Formula & Symmetry & Case & Functional & Remark & Result \\
\hline
NaCaCoH6 & F-43m & neutral sodium monovacancy, calculated in a cell of 36 atoms & LDA (VWN) & - & total magnetic moment per cell 1 μ_B; maximum atom-resolved spin moment 0.260 μ_B \\
Ni4ZnO8 & R-3m & neutral O vacancy (3-fold site), 26-atom cell & DFT (r2SCAN) & not the ground state; doubtful: the average over energy may be far from the value at the Fermi level itself, and can even change the other way & near-Fermi-level density of states (DOS, window half-width ≈ 0.4 eV) 0.242 states/eV per atom; spin polarization P close to the Fermi level 66.04 % \\
Sc6RuGa2(10-10) slab & P-62m & film 13.2 angstroms in thickness & DFT (r2SCAN) & - & near-Fermi-level density of states (DOS, window half-width ≈ 0.2 eV) 1.187 states/eV per atom \\
RhPdZnAl & P4mm & - & DFT (LDA) & doubtful: it includes the strain energy of another functional's geometry & formation enthalpy -0.79 eV/atom \\
Sc7Ge2Te2 & Imm2 & neutral tellurium monovacancy (7-fold site), 33-atom supercell, referenced to the pure elements & r2SCAN+SOC & doubtful: it includes the strain energy of another functional's geometry & E_f 3.87 eV \\
CaCu2Al(11-20) slab & R3m & film 10.4 angstroms in thickness & SevenNet-0 (machine-learned potential) & - & E_surf 0.89 J m-2 \\
Ca3LaInSnGe4 & Pm & - & SevenNet-l3i5 (machine-learned potential) & - & bulk modulus K 49 GPa \\
Ga2AlP3 & Cc & neutral Al vacancy, 48-atom cell & DFT (LDA) & doubtful: the moment doesn't fit the electron count, so bands are partly filled on this k-mesh & total magnetic moment per cell 1.26 μ_B; maximum atom-resolved spin moment 0.156 μ_B \\
Ra2MgF6(100) slab & I4/mmm & film 8.2 angstroms in thickness & hybrid DFT (HSE06) & - & theoretical VBM–CBM gap 7.27 eV \\
Mg2NiCu3 & R-3m & calcium substitutional on magnesium, on 1 of 8 sublattice sites & DFT (r2SCAN) & - & substitution energy 0.02 eV \\
Li3SmBi2(10-10) slab & P-3m1 & film 4.1 angstroms in thickness & DFT-PBEsol & - & spin polarization P close to the Fermi level 72.70 %; maximum atom-resolved spin moment 5.673 μ_B \\
Tl2TiCl2Br4(110) slab & C2/m & film 11.5 angstroms in thickness & DFT-PBEsol & - & EA 5.01 eV \\
ZrS2 & P21/m & (100) surface, 9.6 Å film & DFT (r2SCAN) & - & E_surf 0.23 J m-2 \\
MgScZnIn & F-43m & Ag substituting for Mg, 1 in 8 & PET-OMat-S (machine-learned potential) & - & substitution energy -0.04 eV \\
NbMoSi & Pnma & (001) surface, 8.0 Å film & hybrid DFT (HSE06) & doubtful: it includes the strain energy of another functional's geometry & E_surf 2.65 J m-2 \\
FrZnAs & P63/mmc & neutral As-on-Zn antisite, 24-atom cell, from the pure elements & DFT-PBEsol & - & E_f 0.93 eV \\